* Mg2Zn4Se2S3Te (Cm, No. 8): hybrid DFT (HSE06) (remark: doubtful: it includes the strain energy of another functional's geometry) enthalpy of mixing ΔH_mix from the Cm end members Mg2Zn4Se5Te and Mg2Zn4S5Te -1.636 meV/atom
* Mg2Zn4Se4STe (Cm): DFT (LDA) (remark: doubtful: it includes the strain energy of another functional's geometry) enthalpy of mixing ΔH_mix from the Cm end members Mg2Zn4Se5Te and Mg2Zn4S5Te 4.490 meV/atom